DFT results

crystal, space group, theory, result
Hf2ZrO6, P-3m1, HSE06, computed electronic band gap 5.2 eV
CdCs6P2Te, "R-3m, no. 166", GGA-PBE, formation energy -0.6 eV per atom